Within DFT-r2SCAN, Ag₂BeSnTe₄(114) surface [I4̄] (remark: perhaps lowered by a distortion) is found to have a surface energy of 0.36 J/m2.